DFT results

Compound, Case, Functional, Remark, Result
amorphous In-Ga-Zn oxide (In:Ga:Zn = 1:1:4), "O atom (bonded to 2 In and 2 Zn; 3.60 Å from the defect) at an O vacancy (charge +2; the missing O was bonded to 1 In and 3 Zn; nearest metals Zn at 1.9 Å, Zn at 2.1 Å, In at 2.2 Å, Zn at 2.5 Å and Zn at 3.6 Å)", LAK on r²SCAN geometries, "such values missed their lab check; a learned potential made the glass; the sign means little, as η is near 1", ¹⁷O quadrupole coupling C_Q (eQV_zz/h) -1.78 MHz
"a-InGaZnO4 (low density, 5.53 g/cc)", "O atom (bonded to 1 In and 3 Zn; 3.33 Å from the defect) at an O vacancy (charge 0; the missing O was bonded to 1 Ga and 2 Zn; nearest metals Zn at 1.7 Å, Ga at 1.9 Å, Zn at 2.5 Å, Zn at 3.3 Å and Ga at 3.8 Å)", r²SCAN, such values missed their lab check; a learned potential made the glass; it may ionize in a larger cell, ¹⁷O quadrupole coupling C_Q (eQV_zz/h) 1.97 MHz; EFG tensor asymmetry 0.39
a-InZnO (In:Zn = 1:1), "O atom (bonded to 4 Zn at 1.93 to 2.04 Å), defect-free, melt-quenched sample 3", r²SCAN with semicore states, such values missed their lab check; a learned potential made the glass, ¹⁷O quadrupole coupling C_Q (eQV_zz/h) 2.41 MHz
"amorphous mixed oxide of indium, gallium and zinc in the atomic proportions 1:3:2", "O atom (bonded to 2 Ga and 2 Zn at 1.89 to 2.16 Å), defect-free, melt-quenched sample 2", HSE06 on r²SCAN geometries, such values missed their lab check; a learned potential made the glass, ¹⁷O quadrupole coupling C_Q (eQV_zz/h) 3.98 MHz
a-InGaO (In:Ga = 3:1), "O atom (bonded to 3 In; 2.50 Å from the defect) at an O vacancy holding two H (charge 0; as two H on metals; the missing O was bonded to 1 In and 2 Ga; nearest metals Ga at 1.9 Å, Ga at 2.0 Å, In at 2.3 Å, In at 3.2 Å and Ga at 3.2 Å)", HSE06 on r²SCAN geometries, such values missed their lab check; a learned potential made the glass, ¹⁷O quadrupole coupling C_Q (eQV_zz/h) 6.15 MHz
am-In2O3, "O atom (bonded to 4 In; 2.93 Å from the defect) at interstitial H (charge +1; as a hydroxyl; nearest metals In at 2.6 Å, In at 2.6 Å, In at 2.6 Å, In at 3.1 Å and In at 3.5 Å)", r²SCAN, "such values missed their lab check; a learned potential made the glass; the sign means little, as η is near 1", ¹⁷O quadrupole coupling C_Q (eQV_zz/h) 1.65 MHz; EFG tensor asymmetry 0.92
amorphous Ga-Zn oxide (Ga:Zn = 1:1), "O atom (bonded to 1 Ga and 3 Zn at 1.84 to 2.12 Å), defect-free, quenched sample 2", r²SCAN, such values missed their lab check; a learned potential made the glass, ¹⁷O quadrupole coupling C_Q (eQV_zz/h) -3.80 MHz; EFG tensor asymmetry 0.63
"amorphous mixed oxide of indium, gallium and zinc in the atomic proportions 4:1:1", "O atom (bonded to 3 In and 1 Zn; 2.44 Å from the defect) at interstitial H (charge -1; as a hydroxyl; nearest metals In at 2.3 Å, Zn at 2.4 Å, In at 2.5 Å, Zn at 2.5 Å and In at 2.7 Å)", r²SCAN, "such values missed their lab check; a learned potential made the glass; it may ionize in a larger cell; metals trap two of the electrons, and in HSE06 such forms are almost never as stable as charge +1", ¹⁷O quadrupole coupling C_Q (eQV_zz/h) 1.78 MHz; EFG tensor asymmetry 0.87
a-InGaO (In:Ga = 1:2), "O atom (bonded to 1 In and 2 Ga; 3.76 Å from the defect) at interstitial H (charge +1; as a hydroxyl; nearest metals Ga at 2.3 Å, In at 2.5 Å, In at 2.5 Å, Ga at 2.7 Å and Ga at 2.9 Å)", LAK on r²SCAN geometries, such values missed their lab check; a learned potential made the glass, ¹⁷O quadrupole coupling C_Q (eQV_zz/h) 6.22 MHz
"amorphous mixed oxide of indium, gallium and zinc in the atomic proportions 2:1:2", "O atom (bonded to 3 In at 2.04 to 2.11 Å), defect-free, melt-quenched sample 4", r²SCAN, such values missed their lab check; a learned potential made the glass, ¹⁷O quadrupole coupling C_Q (eQV_zz/h) 3.59 MHz; EFG tensor asymmetry 0.66
"amorphous mixed oxide of indium, gallium and zinc in the atomic proportions 1:3:6", "O atom (bonded to 1 Ga and 3 Zn; 3.28 Å from the defect) at interstitial H (charge -1; as a hydroxyl; nearest metals Zn at 2.4 Å, Zn at 2.5 Å, Ga at 2.8 Å, Ga at 2.9 Å and Zn at 2.9 Å)", HSE06 on r²SCAN geometries, "such values missed their lab check; a learned potential made the glass; it may ionize in a larger cell; metals trap two of the electrons, and in HSE06 such forms are almost never as stable as charge +1", ¹⁷O quadrupole coupling C_Q (eQV_zz/h) 2.62 MHz
amorphous In-Ga-Zn oxide (In:Ga:Zn = 3:1:1), "O atom (bonded to 2 In and 1 Ga; 3.01 Å from the defect) at interstitial H (charge -1; as a hydroxyl; nearest metals In at 2.4 Å, In at 2.5 Å, In at 2.9 Å, Ga at 2.9 Å and Ga at 3.3 Å)", LAK on r²SCAN geometries, "such values missed their lab check; a learned potential made the glass; metals trap two of the electrons, and in HSE06 such forms are almost never as stable as charge +1", ¹⁷O quadrupole coupling C_Q (eQV_zz/h) 4.80 MHz